am-SiO2 with a surface concentration of 4.1 Si-CH3 moieties per nm², surface Si atom (bonded to 2 O and C, and to C of the adsorbate; 1.8 Å below the adsorbate-free surface's top heavy atom) beside reacted AlMe3 (split into C2H6Al (on O) and CH3 (on Si)), coverage 0.69 per nm²
functional: r2SCAN+rVV10
remark: one small patch, and a learned potential made the glass; other products may be lower
shortest Si-O bond distance: 1.64 angstrom
d_max(Si–O): 1.66 angstrom
Si-C bond distance: 1.86 angstrom
r(Si_surf–C_ads): 1.86 angstrom